DFT results

PBEsol at r2SCAN's lattice gives a substitutional magnesium dopant (Mg_Si) in Si (charge +1, Td symmetry, atom: the defect's Mg, with 4 Si as neighbours) an Einstein wavenumber ν̃_E in the stiffest direction with the remaining atoms held fixed (supercell of 64 sites, one k-point) of 248 cm-1. r²SCAN gives a hydrogen–hydrogen defect pair (H_i–H_i) in monoclinic HfO2 (charge 0, C1 symmetry, atom: one of the defect's two H, with 1 H and 1 Hf as neighbours) an ω_E (stiffest axis, all other atoms clamped) of 3120 cm-1, an Einstein wavenumber along the intermediate principal axis (all other atoms fixed) of 1035 cm-1 and a ν̃_E (softest axis, all other atoms fixed) of 470 cm-1. r²SCAN predicts that an oxygen–silicon defect pair (O_i–Si_C) in 4H-SiC (space group No. 186) (4H polytype, charge 0, C1 symmetry, atom: the defect's O, with 3 Si as neighbours) (remark: the structure changed as it relaxed) has an ω_E (stiffest axis, all other atoms clamped) of 1076 cm-1, an Einstein wavenumber along the intermediate principal axis (all other atoms fixed) of 535 cm-1 and a ν̃_E (softest axis, all other atoms fixed) of 177 cm-1. r²SCAN predicts that an oxygen–hafnium defect pair (O_i–Hf_Al) in alpha-Al2O3 (charge +1, C1 symmetry, atom: the defect's O, with 1 O, 1 Al and 1 Hf as neighbours) has an ω_E (stiffest axis, all other atoms clamped) of 867 cm-1, an Einstein wavenumber along the intermediate principal axis (all other atoms fixed) of 673 cm-1 and a ν̃_E (softest axis, all other atoms fixed) of 414 cm-1.